Calculations on cubic Si4Sn3Ge (space group No. 215) with PBE yield a H_V (empirical estimate) of 6.026 GPa, a v_L (polycrystal) of 5.125 km s⁻¹, a polycrystalline transverse sound velocity of 3.061 km s⁻¹ and a Debye characteristic temperature from elastic data of 338.9 K. With PBEsol, we obtain for triclinic Ga3AlIn2N6 (space group No. 1) a H_V (empirical estimate) of 13.22 GPa, a v_L (polycrystal) of 6.860 km s⁻¹, a polycrystalline transverse sound velocity of 3.779 km s⁻¹ and a Debye characteristic temperature from elastic data of 541.6 K. With PBE, we obtain for cubic Al4As3P (space group No. 215) a H_V (empirical estimate) of 6.270 GPa, a v_L (polycrystal) of 6.182 km s⁻¹, a polycrystalline transverse sound velocity of 3.544 km s⁻¹ and a Debye characteristic temperature from elastic data of 413.2 K.